{"formula": "TiTaMn", "sg": "I4mm, #107", "case": "(100) slab, 10.6 Å slab", "xc": "BEEF-vdW", "work function [eV]": 3.95}
{"formula": "VNb4O12", "sg": "P1, #1", "case": "Ti at the Nb position (site 2 of 4), site fraction 1/8", "xc": "DFT-HSE06", "computed largest spacing between adjacent energy levels near the Fermi level [eV]": 2.643, "computed E_LUMO − E_HOMO [eV]": 2.643, "total spin magnetic moment of the cell [Bohr magnetons]": 1, "highest spin magnetic moment among all atomic sites [Bohr magnetons]": 0.809}
{"formula": "Pb2CdSe3", "sg": "P-3m1, #164", "xc": "DFT (LDA)", "computed direct gap Eg,dir [eV]": 0.421}
{"formula": "BeZn2STe2", "sg": "P63mc, #186", "case": "(10-10) slab, 6.9 Å slab", "xc": "DFT-r2SCAN", "VBM depth below vacuum [eV]": 5.30}
{"formula": "CsLiCdO2", "sg": "C2/m, #12", "case": "neutral Cd vacancy, 30-atom supercell", "xc": "vdW-DF-cx", "total spin magnetic moment of the cell [Bohr magnetons]": 2, "highest spin magnetic moment among all atomic sites [Bohr magnetons]": 0.371}
{"formula": "ordered In0.2Ga0.2Al0.6N", "sg": "Cm, #8", "case": "C at the N position (next to 2 Al, 1 Ga and 1 In), site fraction 1/15", "xc": "DFT-r2SCAN", "substitution energy E_sub [eV]": 4.01}
{"formula": "In5N2P3", "sg": "Cm", "xc": "SevenNet-l3i5 (machine-learned potential)", "mean atomic volume [Å^3/atom]": 21.3}
{"formula": "AgTl2CrCl6", "sg": "C2/m, #12", "xc": "DFT-r2SCAN", "directionally averaged hole effective mass (harmonic mean) [m_e]": 1.607, "highest spin magnetic moment among all atomic sites [Bohr magnetons]": 2.942}
{"formula": "Pb3S2Se", "sg": "P21/m, #11", "case": "(010) slab, 12.0 Å slab", "xc": "DFT-HSE06", "VBM depth below vacuum [eV]": 4.74}
{"formula": "Ca3Au8Si3", "sg": "P-1", "case": "neutral Si-on-Au antisite (site 4 of 4), 28-atom cell, from the pure elements", "xc": "vdW-DF-C09", "remark": "doubtful: it includes the strain energy of another functional's geometry", "formation enthalpy [eV]": 0.69}
{"formula": "hexagonal perovskite cesium trichlorovanadate(II)", "case": "(11-20) slab, 14.4 Å slab", "xc": "DFT-PBEsol", "remark": "not the ground state", "total magnetic moment per atom [Bohr magnetons per atom]": 0.45}
{"formula": "HfTa3C4", "sg": "I4/mmm, #139", "case": "neutral Hf vacancy, 32-atom supercell", "xc": "DFT-PBEsol", "DOS near EF (about ±0.4 eV) [states/eV per atom]": 0.254}
{"formula": "CrNi2", "sg": "I4/mmm, #139", "case": "neutral Ni vacancy, in the nickel-rich limit, using a cell of 27 atoms", "xc": "r2SCAN+rVV10", "remark": "doubtful: it includes the strain energy of another functional's geometry", "formation enthalpy [eV]": 2.14}
{"formula": "YRh3P", "sg": "I4mm", "xc": "PET-OMAD-S (machine-learned potential)", "lowest zone-centre optic mode frequency (negative when imaginary) [1/cm]": 114.2}
{"formula": "K2NiF4-type calcium orthosilicate", "case": "(001) slab, 5.8 Å slab", "xc": "DFT (LDA)", "VBM depth below vacuum [eV]": 4.30}
{"formula": "SrPt2In2", "sg": "P21/m, #11", "xc": "DFT-PBEsol", "DOS near EF (about ±0.4 eV) [states/eV per atom]": 0.473, "isotropic shear modulus μ (Hill approximation) [GPa]": 16.46, "Hill-averaged Young's modulus [GPa]": 46.57, "Poisson's ratio νH in the Hill approximation": 0.415}